{"compound": "BaCaBi", "space_group": "P4/nmm", "method": "DFT (PBEsol)", "formation energy per atom [eV per atom]": -0.78}
{"compound": "PdSiSe", "space_group": "Pca2_1", "method": "PET-MAD-S 1.6 (machine-learned potential)", "Hill-averaged shear modulus G_H [GPa]": 56.79, "Hill-averaged Young's modulus [GPa]": 145.4, "Poisson's ratio (Hill)": 0.281, "aggregate compressional wave velocity V_P [km s⁻¹]": 5.325, "polycrystalline transverse sound velocity [km s⁻¹]": 2.941, "elastic-constant Debye temperature T_D [K]": 372.3}
{"compound": "SrMg2Ir4Si4", "space_group": "I-42m", "system": "-3% uniaxial strain along [100], other dimensions held", "method": "SCAN", "DOS near E_F (about ±0.4 eV) [states/eV per atom]": 0.379}
{"compound": "Ni5CuGe2", "space_group": "R-3m", "method": "r2SCAN meta-GGA", "DOS near E_F (about ±0.2 eV) [states/eV per atom]": 0.602}
{"compound": "Co-Cu-Al compound CoCu2Al2", "space_group": "I4/mmm", "method": "DFT-LDA", "DOS near E_F (about ±0.2 eV) [states/eV per atom]": 0.966, "spin polarization around the Fermi energy [%]": -59.73, "largest local magnetic moment (spin contribution) [μB]": 1.366}
{"compound": "wurtzite BeO", "space_group": "P63mc", "system": "+1.8% shear strain between [11-20] and [1-100]", "measured": "unstrained BeO (P63mc): refractive index = 1.73; unstrained BeO (wurtzite, P63mc): exciton binding energy = 175 meV", "method": "HSE06+BSE", "E_B of the lowest-lying direct exciton [eV]": 0.661, "first bright exciton energy E_X [eV]": 8.958, "BSE refractive index at 589 nm": 1.791}
{"compound": "Ta4As5", "space_group": "I4/m", "method": "SevenNet-l3i5 (machine-learned potential)", "formation energy per atom [eV per atom]": -0.34}
{"compound": "Zr4Co2NiZn", "space_group": "R-3m", "method": "r2SCAN meta-GGA", "volume per atom [Å3/atom]": 16.6}
{"compound": "C15 ZrCo2", "space_group": "Fd-3m", "method": "HSE06 hybrid DFT", "calculated VBM–CBM gap [eV]": 0.00}
{"compound": "C4H3FeO4P", "space_group": "Cc", "method": "M06-2X", "calculated VBM–CBM gap [eV]": 7.51}
{"compound": "Co-Al-Cu compound Co2Al2Cu", "space_group": "R3m", "method": "DFT (PBEsol)", "net magnetization [μ_B/atom]": 0.31}
{"compound": "Nb7Sn", "space_group": "I4/mmm", "method": "r2SCAN meta-GGA", "DOS near E_F (about ±0.2 eV) [states/eV per atom]": 1.136, "Hill-averaged shear modulus G_H [GPa]": 43.05, "Hill-averaged Young's modulus [GPa]": 119.0, "single-crystal elastic constant C11 [GPa]": 237.5, "single-crystal elastic constant C12 [GPa]": 129.1, "single-crystal elastic constant C13 [GPa]": 137.0}